Calculated properties

Task: estimate the r2SCAN result for MnAg2SnTe4 [I-42m].
Answer: E_form -0.27 eV/atom

Task: estimate the PBEsol result for KRbCu2ZrTe4 [P2] (remark: without LO-TO splitting).
Answer: maximum zone-center phonon frequency (no LO-TO splitting) 248 cm-1

Task: estimate the HSEsol result for orthorhombic Rh-Pd-Zn-Ga compound RhPdZnGa [Cmm2].
Answer: electronic DOS in a window of about ±0.4 eV centered on the Fermi energy 0.242 states/eV per atom

Task: estimate the PBEsol result for triclinic Ba4BiAs3O10 [P1].
Answer: volume 17.2 Å³/atom

Q: What does HSE06 give for Cu3Sn [P63/mmc] (+2% biaxial strain in the (0001) plane)?
A: The electronic DOS in a window of about ±0.2 eV centered on the Fermi energy is 0.221 states/eV per atom and the mean in-plane stress σ∥ (positive = tensile) is 3.260 GPa.

Task: estimate the PET-OMat-S+D3(BJ) (machine-learned potential) result for ScGaN2 [R-3m] (+2% uniaxial strain along [0001], other dimensions held).
Answer: energy difference ΔE with respect to the unstrained lattice 5.002 meV/atom and uniaxial stress (+ tensile, − compressive) 7.614 GPa

Task: estimate the PBEsol result for tetragonal Pt-Fe-Pd compound PtFe2Pd [P4/mmm] (remark: doubtful: the cell and its end members may not have kept one structure).
Answer: alloy formation enthalpy from the Pm-3m parent compounds PtPd3 and PtFe3 -91.69 meV/atom

Task: estimate the HSE06 result for LiK2Rb2F5 [C2/m].
Answer: calculated band gap 7.76 eV